r2SCAN+rVV10 gives the reaction O-B(OMe)2* + H2O → O-B(OH)(OMe)* + MeOH (co-reactant's ligand exchange; following O-H* + B(OMe)3 → O-B(OMe)2* + MeOH; the grafted B is bonded to one O of the surface) on α-cristobalite SiO2(101) with 4.9 single silanols per nm² (1.63 nm² cell) a lower limit of the transition-state imaginary vibrational frequency of 884 cm⁻¹. HSE06 on r2SCAN geometries gives an O atom (of a hydroxyl; neighbours Ga at 1.94 Å (which has 5 O), Ga at 2.02 Å (5 O); H at 0.974 Å; 0.97 Å from the defect) at interstitial H (charge +1; as a hydroxyl; nearest metals Ga at 2.4 Å, Ga at 2.5 Å, Ga at 2.9 Å, In at 3.0 Å and Ga at 3.1 Å) in amorphous indium gallium oxide with an atomic In:Ga ratio of 1:5 (remark: such values missed their lab check; a learned potential made the glass; includes a lasting rearrangement of the glass) an electric quadrupole coupling constant C_Q of the O-17 nucleus of -5.88 MHz and an asymmetry parameter η of the electric field gradient tensor of 0.70. r2SCAN+rVV10 gives the etch step (*N)(*O)2Si(NH2) + HF(g) + HF(g) → (*N)(*O)2SiF + HF(g) + NH3(g) (HF replacing NH2, with a second HF as the proton's relay) on a-Si2N2O with coverages of 1.7 nm⁻² for NH2, 3.4 nm⁻² for OH and 3.4 nm⁻² for NH (attack on the 1.71 Å bond of the Si with pre-reaction bonds to O (1.63, 1.64 Å) and N (1.71, 1.72 Å), in a cell of 1.18 nm²) (remark: one patch of a glass that a learned potential made; one site of one small amorphous model; the surface is metastable, as it has a lower form) a zero-point vibrational energy (ZPVE) correction to the coadsorption energy of the two unreacted molecules of 0.16 eV. r2SCAN-D4//ωB97X-D3(BJ) predicts that the reaction of SiH2I2 with HBr to form SiHBrI2 and H2 in the gas phase has an enthalpy change from reactants to products at 298 K of -76.7 kJ/mol. binary-encounter-Bethe (BEB) theory on G0W0 levels//ωB97X-D3(BJ) gives gaseous GeCl(NH2)2 (name: diamidochlorogermanium) (remark: not checked against measurements) a total electron-impact ionization cross section at 70 eV of 12.7 Å², a total electron-impact ionization cross section at 100 eV of 12.2 Å², a total electron-impact ionization cross section at 200 eV of 9.43 Å², a total electron-impact ionization cross section at 500 eV of 5.43 Å² and a total electron-impact ionization cross section at 1000 eV of 3.26 Å². ωB97X-D3(BJ) predicts that gaseous Mo(CO)5(py) (name: pentacarbonyl(pyridine)molybdenum) has a largest C–Mo–N bond angle of 180 deg. harmonic transition-state theory on rev-vdW-DF2 predicts that the reaction Co(acac)2* → Co(CH3C(O)CHC(CH2)O)(acac)* + H* on Si-terminated CoSi2(111) precovered with 4.0 CH3 per nm² (1.49 nm² cell, acac: acetylacetonate) (remark: this method missed its lab check on clean surfaces' barriers; the surface itself rearranges; may be too fast, as any rise to the separated fragments isn't counted) has a log10(k1/s⁻¹), forward step, T = 200 °C of 10.0, a log10(k1/s⁻¹), forward step, T = 300 °C of 10.8, a log10(k1/s⁻¹), forward step, T = 400 °C of 11.3 and a log₁₀ of the reaction probability per gas-surface collision at 300 °C, without blocking by the layer of 0.0. RPBE on r2SCAN+rVV10 geometries predicts that a ferroelectric o-phase (Pca21) Hf0.5Zr0.5O2 (001) layer between two grounded W (110) contacts (8 cation monolayers of ordered alloy strained -2% biaxially, misfit taken up by straining the bcc W, atomically abrupt interfaces, no domain walls, polarization referred to the cubic fluorite structure) (remark: not checked against measurements) has an internal electric field along the film normal (positive along the polarization) of 2.1 MV/cm. r2SCAN predicts that Mg-doped zinc-blende BeO (50% of cations replaced) (zero stress, one Be24Mg24O48 special quasirandom structure (SQS)) (remark: the same calculation in HSE06 missed its lab check) has a computed bandgap energy (counting any defect levels) of 5.3 eV. PBEsol gives the solute element Sn at the (111)-oriented free surface of rhodium [Fm-3m] (stepped (332) slab, no reconstruction, step type: B (close-packed, triangular microfacet), terrace width: 12.3 Å, coverage: 1 Sn per 8.0 Å of step, adatom site: terrace hcp) a perpendicular distance d⊥ above the bulk-terminated terrace of 2.06 angstrom and a shortest Sn-Rh interatomic distance of 2.63 angstrom. r2SCAN+rVV10 predicts that the reaction Al-N + CH3OH → Al-OCH3 + H-N of one molecule with one Al-N bond in amorphous AlN (at one 1.87 Å bond picked as typical, with the attacked Al bonded to 4 N, and the leaving N to 3 Al at angles of 110° and 114° to the bond, in the product) (remark: a learned potential made the glass; other bonds change too; the molecule splits at another bond first; the attacked bond doesn't fully break) has a QTAIM charge of the attacked Al center of 2.44 e, a Bader charge of the leaving nitrogen of -2.04 e, an atoms-in-molecules (AIM) net charge of the molecule's oxygen of -1.43 e and a Bader charge of the transferred hydrogen of 0.42 e. r2SCAN with semicore states gives an O atom (bonded to 1 In and 2 Ga at 1.88 to 2.19 Å) in amorphous indium gallium zinc oxide with an atomic ratio of In:Ga:Zn = 2:3:1 (no defects, quench #4) (remark: such values missed their lab check; a learned potential made the glass) an electric quadrupole coupling constant C_Q of the O-17 nucleus of 6.13 MHz. HSE06 gives monoclinic (P21/c) HfO2 with Y on 3.12% of the cation sites and V on 3.12% of the cation sites (stress-free, one quasi-random Hf30YVO64 cell) a mean static k value at fixed strain of 18.5, a lowest eigenvalue of the clamped static dielectric tensor of 14.9, an ε2^S (static, ε1^S ≤ ε2^S ≤ ε3^S, principal values) of 19.1 and a highest principal static k value at fixed strain of 21.6. rev-vdW-DF2//r2SCAN+rVV10 predicts that the etch step (*Ge)SiF3 + F(g) → *Ge• + SiF4(g) (F• breaking the last Si-Ge back bond, from the Si side) on (111) surface of germanium with one H atop every top-layer Ge atom (1.25 nm² supercell) (remark: not checked against measurements; its electronic state is in doubt) has an energy of reaction between the separated reactants and the separated products of -4.42 eV, an energy change from the separated reactants to the products as adsorbed, desorption not included of -4.57 eV and a desorption energy of the gaseous reaction product of 0.15 eV. r2SCAN+rVV10//rev-vdW-DF2 predicts that SiCl4* ⟶ SiCl3* + Cl* on a 10.2 nm⁻² P-precovered, Si-terminated IrSi(011) surface (b < a < c) (supercell area of 1.57 nm²) (remark: the same calculation in rev-vdW-DF2 missed its lab check on clean surfaces' barriers; the surface itself rearranges; the layer rearranges into a higher form than its reference, and a lower one may exist; an adsorbed state may be short-lived; DFT didn't follow the whole path) has a reverse barrier height, Eb,rev, from products at infinite separation on the surface of 0.50 eV. RPBE on rescaled r2SCAN geometries gives an isolated [10-10] wire in vacuum, 0.74 nm in diameter, of Pd2Al3 [P-3m1] (longitudinal transport at 300 K, one 20-atom Al12Pd8 unit per period) (remark: not checked against measurements; partly reconstructed from the ideal cut; a lower structure may have been missed; very sensitive to the Fermi level) a ballistic conductance Gb of 2.45 G₀, an area-specific ballistic conductance G_bal/A of 0.424 ×10¹⁵ S/m², a ratio of ballistic conductance per cross-sectional area to that of the bulk of 0.757 and a conductivity normalised by its bulk value at the same constant τ of 0.369. PBE0-D3(BJ)//ωB97X-D3(BJ) predicts that the gas-phase dissociative ionization e⁻ + VCp(OH) → V(OH) + Cp⁺ + 2 e⁻ (remark: not checked against measurements) has a 0 K thermochemical threshold energy of 12.73 eV. LDA on r2SCAN+rVV10 geometries predicts that a t-Hf0.5Zr0.5O2 (101) slab in vacuum (P42/nmc, 6 cation layers) (Miller indices for a 3.6 × 3.6 × 5.2 Å cell, alternate Hf and Zr planes, bare, 1 Ba_Hf and 1 V_O per 45 Å² of cell area, dopants placed mid-slab) (remark: not checked against measurements; includes the doped film's leaving its phase) has a solution energy per Ba from rock-salt (B1) BaO, precipitating monoclinic HfO2 of 0.404 eV per Ba and a magnitude of the change in the vacuum-level step ΔE_vac due to doping of 0.36 eV. HSE06 predicts that oxygen interstitial in low-density a-InGaZnO4 with a density of 5.53 g cm⁻³ (at a site where it rests at charge 0 as a peroxide ion, with O bonded to Ga at 1.86 Å, and O bonded to Zn at 2.12 Å, Zn at 2.14 Å, In at 2.22 Å, Fermi level at the conduction band minimum, against ½O2) (remark: a learned potential made the glass; not checked against measurements, and a related check on crystals missed; a single hole may be bound too weakly; one site in one model) has an energy of formation for charge state -1 of -0.04 eV. RPBE//rev-vdW-DF2 predicts that AlCl3 adsorbed on Al-terminated θ-CuAl2(001) precovered with 2.2 acac per nm² (1.83 nm² cell, acac: acetylacetonate) (remark: the same calculation in rev-vdW-DF2 missed its lab check on clean surfaces; the surface itself rearranges; the layer rearranges into a lower form than its reference) has a surface binding energy of the adsorbate, Eb (negative if bound) of -0.50 eV. r2SCAN molecular dynamics gives one impact of a neutral 25 eV O atom on reconstructed bare β-Si3N4(0001) (0° off-normal, 0 K slab, initial line of flight 1.78 Å from N (z = 0.8 Å) and 0.46 Å from Si (z = 1.9 Å), depth z positive into the slab from the outermost host atom) (remark: one trajectory, not a mean) an instantaneous projectile kinetic energy (t = 0.5 fs) of 25.18 eV, an instantaneous projectile kinetic energy (t = 4.1 fs) of 25.37 eV, an instantaneous projectile kinetic energy (t = 7.7 fs) of 25.35 eV, an instantaneous projectile kinetic energy (t = 11.3 fs) of 25.01 eV, an instantaneous projectile kinetic energy (t = 15.6 fs) of 7.39 eV and an instantaneous projectile kinetic energy (t = 16.2 fs) of 4.09 eV. PBEsol + harmonic transition-state theory on rescaled r2SCAN geometries and vibrations predicts that S_i diffusion in titanium disilicide [Cmcm] (kick-out path with S replacing lattice Si, fastest axis [001], H2S and H2 partial pressures of 1 bar each, dilute limit, compound formation neglected) (remark: not checked against measurements; an unconverged hop may be higher) has a base-10 logarithm of the permeability in atoms per meter per second at 100 °C of -56.8, a base-10 logarithm of the permeability in atoms per meter per second at 400 °C of -22.7 and a base-10 logarithm of the permeability in atoms per meter per second at 800 °C of -6.7. DD-r2SCAN + one-dimensional multiphonon theory with HSE06 coupling predicts that Al on As's site in zinc-blende AlAs [F-43m] (net spin 2 μB at charge +2 and 3 μB at charge +1) (remark: one charge is never the lowest (negative U); such values missed their lab check badly, and real capture can be far faster) has a direct multiphonon-emission cross section for valence-band hole capture at 300 K, q = +1 of 9.2e-17 cm². PBEsol ΔSCF on HSE06 geometries gives a Si atom (bonded to 3 O at 1.63 to 1.64 Å and 1 Si at 2.56 Å; 1.4 Å from the defect's centre; 4.1 Å into the amorphous SiO2 from the interface at the C face (000-1) of 4H-SiC) at an O vacancy (charge 0; 5.4 Å into the amorphous SiO2 from the interface at the C face (000-1) of 4H-SiC) in a stack of 4H-SiC with a nitrided SiO2 dielectric on its polar faces (remark: atoms' shifts narrowly missed their lab check; one small model of the interface; the frozen core made Si's shifts 12% too large in test molecules) an EB(Si 2p, with defect) − EB(Si 2p, same atom without defect) of -0.53 eV, an initial-state component of the Si 2p CLS vs. the same atom in the defect-free cell of 0.08 eV and a Si 2p chemical shift due to final-state effects, relative to the same atom in the defect-free system of -0.61 eV. LAK on r2SCAN geometries predicts that a Zn atom (bonded to 5 O; 3.39 Å from the defect) at an O vacancy holding one H (charge -1; as H on metal; the missing O was bonded to 1 In, 1 Ga and 1 Zn; nearest metals Ga at 1.5 Å, Zn at 1.9 Å, In at 2.0 Å, Zn at 3.4 Å and Zn at 3.7 Å) in amorphous indium gallium zinc oxide with an atomic ratio of In:Ga:Zn = 2:1:2 (remark: such values missed their lab check; a learned potential made the glass; it may ionize in a larger cell; metals trap two of the electrons, and in HSE06 such forms are almost never as stable as charge +1; the sign means little, as η is near 1) has a C_Q(⁶⁷Zn) of -15.7 MHz. r2SCAN+rVV10 with HSE06 band edges gives the point defect Ag_i in ordered GeSe0.25S0.75 [P-1] (ordered phase of the alloy) (remark: a lower state may be missing) a maximum stable charge state, q_max of 1 e and a lower end of the stable charge-state range of -1 e. DD-r2SCAN predicts that Sn on Zn's site in wurtzite ZnO [P63mc] (net spin 0 μB at charge +2 and 1 μB at charge +1) (remark: such values missed their lab check) has a reorganisation energy λ for q = +2, starting at the q = +1 equilibrium geometry of 0.59 eV, a HR factor, q = +2, starting at the q = +1 geometry of 11, a ħω_eff, charge state q = +2, along the +2/+1 configuration coordinate of 49 meV, a ħω_eff, charge state q = +1, along the +2/+1 configuration coordinate of 31 meV and a photoluminescence linewidth at 0 K for recombination of a valence-band hole with the defect in charge state +1 of 0.48 eV. ωB97X-D3(BJ) predicts that the gas-phase metathesis MoCl5 + Al(N(CH3)2)3 → Mo(N(CH3)2)Cl4 + Al(N(CH3)2)2Cl has a transition-state entropy at 298 K and 1 bar (relative to the separated reactants, doublet path, step 2 of 2) of -220.2 J/(mol K) and a zero-point contribution to the transition-state enthalpy (relative to the separated reactants, doublet path, step 2 of 2) of 8.9 kJ/mol. r2SCAN+rVV10 predicts that a free-standing (101) film of 6 cation layers cut from tetragonal (P42/nmc) ZrO2 (indexed on a 3.6 × 3.6 × 5.2 Å cell, with 2 H2O taken up on each face, doped with 2 Gd for Zr and 1 O vacancy per 45 Å² cell, dopants in the outermost cation layer) (remark: not checked against measurements; sensitive to the arrangement of H; the k-mesh can miss a band edge; 4f levels left out) has an ionization energy of the surface near the dopants of 5.66 eV, an ionization energy at the surface far from the dopants of 6.89 eV, an electron affinity χ on the dopant side of 1.07 eV, an electron affinity χ on the far side of the film of 2.29 eV and a computed bandgap energy (counting any surface states) of 4.6 eV. PBEsol at r2SCAN's lattice gives the H_i–H_i pair in hexagonal lanthanum oxide [P-3m1] (charge 0, C2h symmetry, local vibrational mode: the 2nd highest of 4, mainly a rattling of the whole H2 molecule) an ω_harm of 776 cm⁻¹. r2SCAN on r2SCAN+rVV10 geometries predicts that a slab model of the monoclinic Hf0.5Zr0.5O2 (001) surface (P21/c, free-standing, 6 cation layers) (Hf/Zr alternating planes, 2×1 cell, bare surfaces, 2 Dy_Hf and 1 V_O per 53 Å² cell, dopants in the surface cation layer of the face whose vacuum level was lower before doping) (remark: not checked against measurements) has a solution energy per Dy from bixbyite-type (C-type) Dy2O3, precipitating monoclinic HfO2 of -0.127 eV per Dy and a change in the vacuum-level step ΔE_vac due to doping (high-E_vac minus low-E_vac surface, labeled before doping) of 0.66 eV. r2SCAN on HSE06 geometries predicts that interstitial Co in diamond cubic Si [Fd-3m] (charge 0, spin 1/2, about D3d symmetry, nucleus: Co with 6 Si at 2.33 Å, part of the defect and with the most spin) (remark: not checked against measurements; not HSE06's ground state) has a quadrupolar coupling constant CQ of ⁵⁹Co of 205 MHz.